Simulation summary

Crystal  Symmetry  Case  Functional  Remark  Static dielectric constant  measured
TaIrSn  F-43m  -  DFT (LDA)  -  26.6  -
Na$_2$YBiO$_4$ (sodium yttrium bismuth oxide)  #10  at a pressure of 7.5 GPa  r2SCAN+D3(BJ)-ATM  -  30.6  -
LuAgO2  P63/mmc  -  DFT-PBEsol  -  11.2  -
Na2In2OSe3  C2  on the lattice of Na2Ga2OSe3  DFT-PBEsol  doubtful  9.8  -
Sc$_4$Al$_3$GaO$_{12}$ (scandium aluminum gallium oxide)  #2  -  DFT-r2SCAN  -  19.5  -
Cd3ZnS4  P-43m  -  DFT (LDA)  doubtful  9.6  -
BeNaAgSiSe4  I-4  -1.6% uniaxial strain along [110]  DFT-r2SCAN  -  8.8  -
BaNiO3  P63mc  +3% uniaxial strain along [11-20]  DFT-PBEsol  doubtful  27.6  -
CdZn$_3$Te$_4$ (cadmium zinc telluride)  #115  +1.6% biaxial strain in (001), no Poisson relaxation  DFT-PBEsol  doubtful  12.2  -
ZnSe (zinc selenide)  #186  -  DFT-r2SCAN  -  9.4  ZnSe (cubic, F-43m): static permittivity = 9.1 (300 K)
CdSiN$_2$  #122  (001) biaxial strain, ε = +2.4%  r2SCAN+D4  -  11.9  -
Bi$_3$Cs$_3$SeS$_5$  #8  -  DFT-PBEsol  doubtful  34.6  -
Al$_2$CaB$_2$O$_7$  #155  -  DFT-PBEsol  -  5.4  -
Cs$_2$K$_2$ZnP$_2$ (cesium potassium zinc phosphide)  #166  +1.5% biaxial strain in (11$\bar{2}$0), no Poisson relaxation  DFT-r2SCAN  -  9.3  -
Bi$_2$CdCaS$_4$Br$_2$  #12  -  DFT-PBEsol  -  32.7  -
YAlO$_3$ (yttrium aluminum oxide)  #74  -2% [100] uniaxial strain  DFT-PBEsol  -  20.3  unstrained YAlO3 (Pnma): static permittivity = 16 (300 K, at 10 GHz)